DFT results

## monoclinic In3BAs4 (Pm)
DFT (PBE) results
a: 6.801 Å
b-axis length: 4.099 Å
c-axis lattice parameter: 7.209 Å
D_calc: 5.412 g/cm³
average distance from each atom to its closest neighbor: 2.390 Å
interaxial angle β in the conventional cell: 90.12 degrees

## orthorhombic CuBiTeCl2 (Cmcm)
optB88-vdW results
mean atomic volume: 26.7 Å^3/atom

## monoclinic TaSbO5 (Pm)
DFT (PBE) results
total (electronic + ionic) dielectric constant: 36.1

## Ti2Se3Te (P3m1), +0.5% biaxial strain in the (0001) plane
PBE+D3(BJ) results
strain component in the direction normal to (0001): -0.417 %

## trigonal Hf2Si6C7Ge (P3m1)
DFT (PBEsol) results
heat of formation: -0.07 eV per atom

## CrMoO6, 2D sheet
r2SCAN meta-GGA results
direction-averaged hole mass mh (harmonic mean): 1.194 m₀

## ScInAl2O6 (R3)
DFT (PBEsol) results
calculated bandgap: 3.43 eV

## HfWSi4 (Amm2), on the lattice of TiWSi4
r2SCAN meta-GGA results
calculated bandgap: 0.00 eV

## GaAlP2 (P3m1), on the lattice of GaAlAs2
PET-MAD-S 1.6+D3(BJ) (machine-learned potential) results
B0: 52 GPa

## trigonal Co2PdNi3 (P3m1), biaxially strained by -1.5% in the (0001) plane
DFT (PBEsol) results
calculated bandgap: 0.00 eV

## trigonal Li2ZrF6 (P-31m)
HSE06@PBE results
calculated bandgap: 9.52 eV

## rhombohedral TiSn2Se6 (R-3), biaxially strained by -1.5% in the (0001) plane
PBE+D3(BJ) results
density of states within about 0.2 eV of the Fermi energy: 0.405 states/eV per atom
strain energy: 3.211 meV atom⁻¹
mean in-plane stress (negative in compression): -1.496 GPa